Computed values

At the PET-OMat-S (machine-learned potential) level, wurtzite aluminum phosphide shows a C44 of 39.18 GPa.
At the DFT (PBE) level, Mg2Cd3STe4 in Cm shows a volume per atom of 33.0 Å³/atom.